Simulation summary

According to HSE06, the Va_Si defect in α-quartz silica (total magnetization (μB): 1 for q = -1, 0 for q = -2, metastable minimum for q = -1) (remark: one charge is never the lowest (negative U)) has a mass-weighted atomic displacement between the relaxed -1 and -2 charge states of 2.30 amu^½ Å and a largest single-atom relaxation between charge states -1 and -2 of 0.24 Å.
At the PBEsol level, silicon segregated at the W(001)∥TiN(001) coincidence interface (one impurity atom per 0.80 nm², near-coincidence match of 8:9 surface cells, in-plane rotation 45°, misfit accommodated by straining TiN -0.2% and -0.2%) (remark: the same calculation in r2SCAN missed its lab check; an idealized interface, with no sites tried inside the TiN) shows a Rice-Wang embrittlement energy per solute atom, signed negative for embrittlers and positive for cohesion enhancers, solute ending up on the TiN fracture surface of 2.37 eV.
At the r²SCAN level, a Zn atom (bonded to 4 O; 2.54 Å from the defect) at interstitial H (charge -1; as a hydroxyl; nearest metals Zn at 2.5 Å, Ga at 2.5 Å, Zn at 2.5 Å, In at 2.6 Å and In at 2.8 Å) in amorphous In-Ga-Zn oxide (In:Ga:Zn = 3:1:1) (remark: such values missed their lab check; a learned potential made the glass; it may ionize in a larger cell; metals trap two of the electrons, and in HSE06 such forms are almost never as stable as charge +1; includes a lasting rearrangement of the glass) shows a ⁶⁷Zn NMR quadrupolar coupling parameter C_Q of -22.8 MHz and a ηQ of 0.18.
At the r²SCAN level, cubic magnesium oxide in Fm-3m ([111] tensile deformation with full transverse and shear relaxation) (remark: this method missed its lab check; in r2SCAN an instability sets in before the peak) shows an ideal tensile strength (ITS, first local maximum in true stress) of 79.3 GPa and a theoretical strength as a fraction of the modulus of elasticity E of 0.218.